1. Zr4Ru2N (space group Fd-3m): WC computed energy band gap 0.00 eV